When SnGe2O6 (space group C2) is calculated with PBE+D3(BJ) (remark: doubtful: it includes the strain energy of another functional's geometry), the heat of formation is -1.54 eV/atom.
We ran PET-OMAD-S (machine-learned potential) on ordered InP0.5As0.5 (space group I-42d) and found that its heat of formation is -0.20 eV/atom.
Measurements on CdTe (F-43m) find a formation enthalpy of -92.5 kJ/mol (single crystal, 298 K). We ran PW91 on hexagonal cadmium telluride (remark: doubtful: it includes the strain energy of another functional's geometry) and found that its heat of formation is -0.45 eV/atom.
We ran DFT (PBEsol) on ordered Sc0.5Al0.5N (space group P4/mmm) (remark: doubtful: it includes the strain energy of another functional's geometry) and found that its heat of formation is -1.54 eV/atom.
When PbB2C2 (space group I4/mcm) is calculated with DFT (r2SCAN) (remark: doubtful: it includes the strain energy of another functional's geometry), the heat of formation is 0.30 eV/atom.
As measured, Rb2CO3 (P21/c) has a formation enthalpy of -1136 kJ/mol (298 K). When rubidium carbonate (space group P6_3/mcm) is calculated with MACE-MPA-0 (machine-learned potential), the heat of formation is -1.83 eV/atom.
When WMo2Si6 (space group C222) is calculated with rSCAN (remark: doubtful: it includes the strain energy of another functional's geometry), the heat of formation is -0.36 eV/atom.
When HfTaSe4 (space group P2/m) is calculated with DFT (LDA) (remark: doubtful: it includes the strain energy of another functional's geometry), the heat of formation is -1.05 eV/atom.
When Cd3STe2 (space group P31m) is calculated with DFT (r2SCAN), the heat of formation is -0.61 eV/atom.
When a sheet of VReSe2S2 is calculated with DFT (PBEsol), the heat of formation is -0.76 eV/atom.
We ran DFT (PBEsol) on CoNi2Al3 (space group P-3m1) and found that its heat of formation is -0.63 eV/atom.
We ran DFT (PBEsol) on Pt2Mo-type VNi2 (remark: doubtful: it includes the strain energy of another functional's geometry) and found that its heat of formation is -0.25 eV/atom.